{"formula": "C4Hf3Ta", "sg": "#47", "xc": "hybrid DFT (HSE06)", "remark": "doubtful: it includes the strain energy of another functional's geometry", "formation energy from the elements [eV/atom]": -1.1}
{"formula": "C4GeSi4Sn", "sg": "#8", "xc": "HISS", "calculated electronic band gap [eV]": 0.0}